Compound & Space group & System & lab value & Functional & Remark & Result \\
\hline
C15 YCo$_{2}$ & - & - & YCo2 (amorphous): saturation moment per atom 1.07 μB (approximate, moment per Co atom) & DFT (PBEsol) & doubtful & magnetic moment 0.6 μB/atom \\
trigonal CrCdSTe & P3m1 & ε_[1-100] = +0.5%, uniaxial & - & DFT (PBE) & - & magnetic moment 0.9 μB/atom \\
monoclinic Co$_{2}$Ni$_{3}$Si$_{10}$ & C2/m & biaxially strained by +1% in the (001) plane & - & DFT (PBE) & - & volume 13 Å³/atom \\
orthorhombic CoPtNiAl$_{3}$ & Amm2 & - & - & SCAN & doubtful: it includes the strain energy of another functional's geometry & formation energy -0.9 eV/atom \\